At the r²SCAN level, the (20-1) surface of Sr2Ca7N6 (Cm) shows a surface energy of 0.64 J/m².
At the r²SCAN level, a (3 1 3)-oriented surface of strontium neodymium osmium silicide SrNd2Os3Si9 (#42) shows a surface energy of 1.44 J/m².
At the r²SCAN level, the (10-14) surface of Hf3CO4 (R-3m) shows a surface energy of 1.29 J/m².
According to r²SCAN, a (2 0 -1)-oriented AcWO4Cl surface (#14) has a surface energy of 0.56 J/m².
According to r²SCAN, the (011) surface of Sc3TaO7 (C2221) has a surface energy of 0.81 J/m².
At the GGA-PBEsol level, a (0 0 1)-oriented surface of rubidium lanthanum indium telluride RbLa4InTe4 (#10) shows a surface energy of 0.36 J/m².
At the r²SCAN level, a (2 1 1)-oriented chalcopyrite LiGaTe2 surface shows a surface energy of 0.42 J/m².
At the r²SCAN level, the (110) surface of Hf3Zn3N (Fd-3m) shows a surface energy of 2.07 J/m².